F at the Σ3(111)[1-10] symmetric tilt CTB of fcc Ir, on Ir sites, solute coverage 1.3 atoms/nm²
functional: PBEsol + Landauer transport
remark: the same calculation in r2SCAN missed its lab check on pure metals' clean boundaries; may not be converged
specific resistance added to the clean boundary's: 0.132 fΩ m²
specific resistance: 0.229 fΩ m²
mean electron reflection probability: 30.5 %
Landauer conductance per area: 1.332 ×10¹⁵ S/m²

Zn-doped Σ13 (431)[-111] symmetric tilt GB in fcc Cu, on Cu sites, solute coverage 1.02 atoms/nm²
functional: r²SCAN + Landauer transport
remark: this method missed its lab check on pure metals' clean boundaries; may not be converged
specific resistance added to the clean boundary's: -0.008 fΩ m²
specific resistance: 0.133 fΩ m²
mean electron reflection probability: 13.4 %
Landauer conductance per area: 1.002 ×10¹⁵ S/m²

Sn-decorated Σ3 (111)[1-10] STGB of BCC W, on W sites, solute coverage 1.44 atoms/nm²
functional: PBEsol with spin–orbit coupling + Landauer transport
remark: the same calculation in r2SCAN missed its lab check on pure metals' clean boundaries; the functionals differ widely on the added resistance; may not be converged
specific resistance added to the clean boundary's: 0.090 fΩ m²
specific resistance: 1.53 fΩ m²
mean electron reflection probability: 54.7 %
Landauer conductance per area: 0.3578 ×10¹⁵ S/m²

Ag at the symmetric Σ5 (310)[001] tilt GB in Mo (bcc), on Mo sites, solute coverage 6.37 atoms/nm²
functional: PBEsol + Landauer transport
remark: the same calculation in r2SCAN missed its lab check on pure metals' clean boundaries; may not be converged
specific resistance added to the clean boundary's: 0.746 fΩ m²
specific resistance: 1.38 fΩ m²
mean electron reflection probability: 63.7 %
Landauer conductance per area: 0.4600 ×10¹⁵ S/m²

copper incorporated on the nickel sublattice at the Σ5 (210) symmetric tilt grain boundary about [001] in CsCl-type NiAl, 1.36 solutes per nm² of boundary
functional: PBEsol + Landauer transport
remark: the same calculation in r2SCAN missed its lab check on pure metals' clean boundaries; may not be converged
specific resistance added to the clean boundary's: 0.024 fΩ m²
specific resistance: 0.806 fΩ m²
mean electron reflection probability: 45.2 %
Landauer conductance per area: 0.5602 ×10¹⁵ S/m²

Sn at the Σ11 [1-10] symmetric tilt grain boundary with (113) boundary plane in fcc Rh, on Rh sites, solute coverage 2.78 atoms/nm²
functional: PBEsol + Landauer transport
remark: the same calculation in r2SCAN missed its lab check on pure metals' clean boundaries; may not be converged
specific resistance added to the clean boundary's: 0.203 fΩ m²
specific resistance: 0.404 fΩ m²
mean electron reflection probability: 48.6 %
Landauer conductance per area: 1.204 ×10¹⁵ S/m²

Al substituting for Si at the (101) twin boundary in MnP-type NiSi, 1.98 solute atoms per nm²
functional: r²SCAN + Landauer transport
remark: this method missed its lab check on pure metals' clean boundaries; a lower structure may exist; may not be converged
specific resistance added to the clean boundary's: 0.37 fΩ m²
specific resistance: 2.05 fΩ m²
mean electron reflection probability: 56.1 %
Landauer conductance per area: 0.2741 ×10¹⁵ S/m²

interstitial C at the Σ5 (310)[001] symmetric tilt grain boundary in θ-CuAl2, 2.2 solutes per nm² of boundary
functional: r²SCAN + Landauer transport
remark: this method missed its lab check on pure metals' clean boundaries; may include another fault beside the boundary; may not be converged
specific resistance added to the clean boundary's: 0.388 fΩ m²
specific resistance: 0.890 fΩ m²
mean electron reflection probability: 45.1 %
Landauer conductance per area: 0.5068 ×10¹⁵ S/m²